Computed values

We ran DFT (LDA) on MnCo₂Fe₃ [P3̄m1] and found that its computed band gap is 0.00 eV.
We ran HISS on ordered PbS₀.₂₅Se₀.₇₅ [P2₁/m] and found that its computed band gap is 0.95 eV.
We ran DFT-r2SCAN on Ti₅Rh₄Pt [P4/mmm] and found that its computed band gap is 0.00 eV.
We ran HSEsol on the MnCo₃Ga₄ (110) surface [P4/mmm] (3.9 Å thick) and found that its computed band gap is 0.00 eV.
When ordered Hf₀.₆Ti₀.₄S₀.₄Se₁.₆ [C2/m] is calculated with HSE06+D3(BJ), the computed band gap is 0.66 eV.
When Au2Rh2Ge2Se7S [Cm] is calculated with GW (G0W0 from r2SCAN), the computed band gap is 0.69 eV.
We ran DFT-HSE06 on the ZnMoN₂ (112̄0) surface [P6₃mc] (7.2 Å thick) and found that its computed band gap is 0.66 eV.
We ran BEEF-vdW on the TeSO₄ (010) surface [Ima2] (12.3 Å thick) and found that its computed band gap is 3.09 eV.